r2SCAN run on baddeleyite (zirconium dioxide), F-Ca pair (Fᵢ–Ca_Zr), defect charge of -3 finished: atoms-in-molecules (AIM) charge of one oxygen atom 2.0 Å from the defect's center = -1.28 e, atoms-in-molecules (AIM) charge of one oxygen atom 2.1 Å from the defect's center = -1.27 e, atoms-in-molecules (AIM) charge of one oxygen atom 2.6 Å from the defect's center = -1.36 e, atoms-in-molecules (AIM) charge of one oxygen atom 2.7 Å from the defect's center = -1.29 e, atoms-in-molecules (AIM) charge of one zirconium atom 2.8 Å from the defect's center = 2.64 e, average Bader charge of 2 O atoms 3.0 Å from the defect center = -1.30 e
HSE06 ΔSCF on r2SCAN geometries run on wurtzite gallium(III) nitride [P6₃mc], Be-Mg pair (Beᵢ–Mg_Ga), charge +1, atom: Mg with 4 N at 1.95 to 2.11 Å and 1 Be at 2.26 Å, part of the defect (remark: such values missed their lab check, which had only other elements; the frozen core may make Mg's shifts 10 to 20% too large) finished: Mg 2p binding energy minus that of magnesium substituting for gallium in charge state -1 = 1.32 eV
RPBE on r2SCAN+rVV10 geometries run on short-circuited Ir(111)/Hf₀.₅Zr₀.₅O₂(111)/Ir(111) capacitor with the film in the ferroelectric Pca2_1 phase, 6 cation planes thick, ordered alloy, fcc Ir strained to fit the film, abrupt single-domain model, polarization counted from cubic fluorite, with 1/2 O removed and 1/2 F added for each outermost cation at its top interface, polarized toward the top interface (remark: not checked against measurements) finished: change in electron barrier height at the top interface relative to the stoichiometric interface = -0.20 eV
HSE06 run on ZB gallium(III) arsenide, Mo in an interstitial position (Moᵢ), most favourable atomic arrangement for each defect charge finished: minimum eigenvalue of the elastic dipole tensor P(q = +1), electron chemical potential at the VBM (positive for a defect that expands the host) = 3.2 eV, intermediate principal double-force moment of the defect (elastic dipole, positive = expansive), charge +1, Fermi level at the top of the valence band = 3.2 eV, P_1 in the +1 charge state for E_F = E_v (elastic dipole principal values ordered P_1 ≥ P_2 ≥ P_3, positive for dilatation of the crystal) = 5.0 eV
r2SCAN+rVV10 run on Co_4 on hydroxylated m-HfO₂(1̄11) (2.3 terminal and 2.3 bridging OH groups per nm²), minimum-energy surface-parallel geometry finished: r_min(Co-Co) within the cluster = 2.22 Å, shortest interatomic distance to O in the surface = 1.97 Å, overall charge state of the cluster from Bader charge analysis = 0.50 e, m_s of the cluster (Hirshfeld, net) = 8.1 Bohr magnetons, adhesion energy relative to the free cluster frozen in its supported geometry (positive = bound) = 5.96 eV
ωB97M-V with measured sublimation enthalpies run on reaction Rh(acac)(CO)2(g) + 2 O3(g) → Rh(s) + 3 CO2(g) + 4 CO(g) + 7/2 H2(g), acac: acetylacetonate (remark: this method missed its lab check) finished: ΔH(298 K) of reaction = -13.84 eV
HSE06 run on cubic Al₈SbAs₇ [F4̄3m], Sn substituting for Sb (Sn_Sb), ordered alloy (remark: a lower state may be missing; a charge may not be stable; not checked against measurements) finished: charge-state transition level (0/+1) referenced to the VBM = 0.03 eV, charge-state transition level (0/+1) under the CBM = 1.63 eV
r2SCAN ΔSCF on r2SCAN+rVV10 geometries run on (111) surface of iridium with 25% of its fcc hollows occupied by oxygen in a 2×2 superstructure, Si atom (in C4H12N2Si; bonded to 2 N, and to O and Ir of the surface) of reacted SiH2(NMe2)2 (split into C4H12N2Si (on Ir and O), H (on O) and H (on Ir)), surface coverage 0.98 nm⁻² (remark: not checked against measurements; other products may be lower) finished: core-level Si 2p3/2 binding-energy shift (relative to Si bonded to 2 H and 2 N in gaseous SiH2(NMe2)2, after adding the adsorbate-free surface's work function) = 0.17 eV, initial-state part of the Si 2p3/2 shift (relative to Si bonded to 2 H and 2 N in gaseous SiH2(NMe2)2, after adding the adsorbate-free surface's work function) = 2.71 eV, final-state (screening) part of the Si 2p3/2 shift (relative to Si bonded to 2 H and 2 N in gaseous SiH2(NMe2)2, after adding the adsorbate-free surface's work function) = -2.54 eV
r2SCAN on HSE06 geometries run on hexagonal lanthana, vacancy-Zr pair (v_O–Zr_La), charge 0, spin 1/2, on the O site with 4 La at a mean 2.39 Å, about Cs symmetry, nucleus: La with 7 O at 2.37 to 2.77 Å, 5.04 Å from the atom with the most spin (remark: hardly checked against measurements for such a metal; this charge is never the stable one; the orbital term is left out, and may be large; the isotropic part lacks core polarization) finished: ¹³⁹La isotropic hyperfine coupling constant = -7.42 MHz, ¹³⁹La dipolar hyperfine term A_dip (A∥ = A_iso + 2A_dip) = 2.06 MHz
rev-vdW-DF2 run on (101) surface of α-cristobalite SiO₂ with 4.9 Q³ silanols/nm², band of the symmetric Si-O stretch of O bonded to C and Si (mixed with the skeletal bend at Si bonded to C and three O; one mode per cell) at the reacting site after the step O-H* + SiPh(OMe)3 → O-SiPh(OMe)2* + MeOH, supercell cross-section 1.6 nm² (remark: such values missed their lab check in r2SCAN+rVV10; the product may have lower forms) finished: harmonic frequency ω = 757 cm-1
ωB97M-V//ωB97X-D3(BJ) run on the gas-phase abstraction SiH(CH3)3 + Cl → SiH(CH2)(CH3)2 + HCl (remark: this method missed its lab check on activation energies; the saddle lies below the separated products) finished: 298 K activation enthalpy for the doublet channel measured from the separated-reactant asymptote = -13.4 kJ/mol
rev-vdW-DF2 run on clean Ru(0001), band of the C-H stretch of CH2 bonded to C and three Ru (the higher in wavenumber of 2 such; one mode per cell) at the reacting site after the step ZnEt* → Zn* + Et* (earlier: ZnEt2 dissociates at its bond to Et), supercell cross-section 1.0 nm² (remark: the product may have lower forms) finished: average interatomic distance in the bonds that stretch = 1.161 Å
rev-vdW-DF2 run on the reaction NiCp(NO)* → Ni(cyclo[CCHCHCHCH])(NO)* + H* on Ni-terminated δ-Ni2Si(100) (axes b < a < c) precovered with 13.4 Si per nm², 1.05 nm² cell (remark: this method missed its lab check on clean surfaces' barriers; an adsorbed state may be short-lived; the surface itself rearranges) finished: activation energy from the adsorbed reactant = 1.79 eV
DD-RSH-CAM run on cubic aluminum antimonide, Ir substituting for Al (Ir_Al) (remark: spin-orbit coupling matters here, and is left out; less sure for a partly filled d or f shell) finished: charge-state transition level (0/+1) referenced to the VBM = 0.48 eV, charge-state transition level (0/+1) under the CBM = 1.31 eV, charge-state transition level (-1/0) referenced to the VBM = 0.95 eV, charge-state transition level (-1/0) under the CBM = 0.85 eV, charge-state transition level (-2/-1) referenced to the VBM = 1.34 eV, charge-state transition level (-2/-1) under the CBM = 0.46 eV
PBEsol + harmonic transition-state theory on rescaled r2SCAN geometries and vibrations run on cubic Nb (niobium metal) [Im3̄m], migration of the B interstitial (remark: the same calculation in r2SCAN missed its lab check on diffusivities) finished: common logarithm of the diffusion constant in m² s⁻¹ at 100 °C = -18.5, common logarithm of the diffusion constant in m² s⁻¹ at 400 °C = -13.2, common logarithm of the diffusion constant in m² s⁻¹ at 800 °C = -10.7, effective activation energy of diffusivity, −k_B d(ln D)/d(1/T), at 400 °C = 0.88 eV, common logarithm of the diffusion frequency factor D₀ in m²/s at 400 °C = -6.6
r2SCAN run on cubic Zn₄SeS₃ [P4̄3m], Na substituting for Zn (Na_Zn), ordered alloy finished: number of unpaired electrons in the 0 charge state = 1, number of unpaired electrons in the -1 charge state = 0.0
PW6B95-D3(BJ)//ωB97X-D3(BJ) run on an intermediate of the gas-phase silylation RhCl(PF3)2 + SiHCl3 → Rh(SiCl3)(PF3)2 + HCl, singlet, whose only reacting bonds are the old Rh-Cl and the new Rh-Si (remark: not checked against measurements) finished: enthalpy change from the free reactants at 298 K = -91.5 kJ/mol
ωB97M-V/SMD//B3LYP-D4 run on transition state in the aqueous cleavage of the Sn-O bond of Sn(OH)3-OZn(OH)(H2O)2 (a cluster model of an oxide of In, Ga, Zn or Sn, such as IGZO or ITO) by acid hydrolysis with H3O⁺, 3 further explicit waters, etchant at 1 mol/L, hydrolysis; at this point: Sn-O breaks and H transfer finished: WBI of the Sn–O bond to the leaving group = 0.19, intrinsic atomic orbital (IAO) charge on the Sn center = 1.96 e, IAO charge q(O) of the leaving atom = -0.88 e
HSE06 on r2SCAN geometries run on amorphous Ga₂O₃, O atom (bonded to 4 Ga; 2.77 Å from the defect) at interstitial H (charge -1; as H on metal; nearest metals Ga at 1.6 Å, Ga at 2.8 Å, Ga at 2.9 Å, Ga at 3.0 Å and Ga at 3.2 Å) (remark: such values missed their lab check; a learned potential made the glass; usually not the lowest form at this charge) finished: ¹⁷O quadrupolar coupling constant C_Q = 1.90 MHz
PBEsol run on hexagonal Co (cobalt) [P6₃/mmc], [12̄10]-oriented step edge, as found on vicinal surfaces inclined toward (101̄0), on the (101̄1) face, average over 9-fold coordinated Co atoms (cutoff 2.92 Å) on the unreconstructed (404̄3) vicinal surface, monolayer-high steps, 17.0 Å wide terraces with closely spaced top two planes, edge termination second lowest in PBEsol energy, with 6-fold coordinated Co as its least coordinated atom finished: outward relaxation perpendicular to the vicinal surface relative to the bulk-terminated position = -0.03 Å, average bond length change relative to bulk = -0.5 %, occupied d-band center relative to the Fermi level = -2.02 eV, magnetic moment on the atom = 1.70 Bohr magnetons
r2SCAN run on normal Ge–Ge bond with one extra H near the interface of Ge(001) with nitrided GeO₂, 1.1 Å from interface 2 on the Ge side (remark: one site in one model; the passivant doesn't stay bonded at the defect; not checked against measurements) finished: binding energy referenced to a single H atom in vacuum (p-type limit with E_F at the Ge VBM, positive for exothermic binding) = 2.36 eV, H detachment energy to a free atom (electron chemical potential at Ge midgap, positive if bound) = 2.22 eV
HSE06 ΔSCF on r2SCAN+rVV10 geometries run on clean bixbyite Y₂O₃(111) surface, S atom (in C2H5S; bonded to C, and to 3 Y of the surface) of reacted EtSH (split into C2H5S (on Y) and H (on O)), surface coverage 0.52 nm⁻² (remark: its lab check passed, but had no case like this; other products may be lower) finished: E_B(S 2p3/2) (adsorbate-free surface E_vac = 0, calibrated to one experimental line) = 166.32 eV
r2SCAN run on a-In–Ga–Zn–O with cation ratio In:Ga:Zn = 5:1:6, In atom (bonded to 5 O at 2.07 to 2.23 Å), no defects, quench #6 (remark: such values missed their lab check, which had only other elements; a learned potential made the glass; the sign means little, as η is near 1) finished: indium-115 quadrupolar coupling C_Q = 281 MHz, EFG asymmetry parameter η = 0.96
r2SCAN with half a core hole run on InGaZnO₄ (amorphous, quench rate = 3 K/ps), O atom (neighbours Ga at 1.83 Å (which has 4 O), Zn at 1.97 Å (5 O), In at 2.15 Å (5 O)), defect-free quenched configuration #6, spectral broadening 1 eV, measured ZnO peak used as the energy calibration standard (remark: such values missed their lab check; a learned potential made the glass) finished: leading-edge position of the O K-edge XAS at σ_abs = 0.25 Mb = 531.95 eV, absorption-weighted mean photon energy ⟨E⟩ at the O K edge from 528 to 548 eV = 538.86 eV, O K-edge XANES peak energy (peak 1 of 2) = 535.3 eV, O K-edge absorption peak energy (2nd of 2 peaks) = 537.7 eV